DFT results

MACE-MPA-0 (machine-learned potential) gives LuCr2Ga2 (space group I4/mmm) (remark: without LO-TO splitting) an ω_max(Γ) of 233 cm⁻¹.
GGA-PBEsol gives Na2Ba2UO2S4 (space group P-1) ((001) plane strained biaxially by +3%) (remark: without LO-TO splitting) an ω_max(Γ) of 658 cm⁻¹.
MACE-MPA-0 (machine-learned potential) gives IrGa2O6 (space group Pnnm) (remark: without LO-TO splitting) an ω_max(Γ) of 684 cm⁻¹.
SevenNet-0 (machine-learned potential) gives Ag2TcFCl5 (space group I4mm) (remark: doubtful: it relaxed to a cell whose proportions differ from the given one's by over 8%; without LO-TO splitting) an ω_max(Γ) of 485 cm⁻¹.
SevenNet-l3i5 (machine-learned potential) gives TiRhCu4 (space group F-43m) (remark: without LO-TO splitting) an ω_max(Γ) of 419 cm⁻¹.
GGA-PBEsol gives Pd2ZrPb3 (space group Fmm2) (remark: without LO-TO splitting) an ω_max(Γ) of 164 cm⁻¹.
GGA-PBEsol gives Si2CO6 (space group C222) (remark: without LO-TO splitting) an ω_max(Γ) of 1263 cm⁻¹.
MACE-MPA-0 (machine-learned potential) predicts that TiGeSe4O12 (space group P-1) (remark: without LO-TO splitting) has an ω_max(Γ) of 790 cm⁻¹.
MACE-MPA-0 (machine-learned potential) gives Ag3In2 (space group C2/m) (remark: without LO-TO splitting) an ω_max(Γ) of 162 cm⁻¹.
GGA-PBEsol predicts that Be2STe (space group Pmc21) (remark: without LO-TO splitting) has an ω_max(Γ) of 580 cm⁻¹.
PET-OMat-S (machine-learned potential) gives CaPb3 (space group Pm-3m) ((001) in-plane biaxial strain of -3%, no out-of-plane cell relaxation) (remark: without LO-TO splitting) an ω_max(Γ) of 160 cm⁻¹.
PET-OMat-S (machine-learned potential) predicts that MnCr2TiSe6 (space group R3) (remark: without LO-TO splitting) has an ω_max(Γ) of 251 cm⁻¹.